Calculated properties

| Compound | Case | Theory | Remark | Result |
|---|---|---|---|---|
| (CH3)2NNH2(ads) → N(CH3)2(ads) + NH2(ads) on F-covered Rh(111), initial F coverage 9.9 atoms nm⁻² | 1.01 nm² cell | RPBE//rev-vdW-DF2 | the barrier may be too high, as the path starts above the reactants' lowest state | E$_{a}$ from the adsorbed reactant 1.74 eV; ΔE$_{TS}$ relative to the clean surface (gas-phase reference for both) -0.09 eV |
| bond-breaking step MoCl$_{5}$* → MoCl$_{4}$* + chlorine adatom on molybdenum (321) with a preadsorbed CH$_{3}$ density of 7.2 nm⁻² | slab area 1.11 × 10⁻¹⁴ cm² per cell | RPBE//rev-vdW-DF2 | the layer rearranges into a higher form than its reference, and a lower one may exist; the search may have missed a lower arrangement of the layer; the reactant is unbound in this method, so this means little | E$_{a}$ from the adsorbed reactant 0.25 eV |
| the reaction Ru(acac)3* → Ru(CH3C(O)CHC(CH2)O)(acac)2* + H* on Ru(0001) precovered with 5.7 CO per nm² | 1.59 nm² cell, acac: acetylacetonate | r²SCAN+rVV10//rev-vdW-DF2 | the same calculation in rev-vdW-DF2 missed its lab check on clean surfaces' barriers | E$_{a}$ from the adsorbed reactant 0.29 eV; ΔE$_{TS}$ relative to the clean surface (gas-phase reference for both) 0.37 eV |
| migration of the cyclo[C(CHCH$_{3}$)CHCHCHCH] ligand from Ir(cyclo[C(CHCH$_{3}$)CHCHCHCH])(cod)* onto the Ir(211) surface, leaving Ir(cod)* | cod: 1,5-cyclooctadiene | rev-vdW-DF2 | this method missed its lab check; an adsorbate's ring lies on the surface, and has nearly left its metal | E$_{a}$ from the adsorbed reactant 0.56 eV |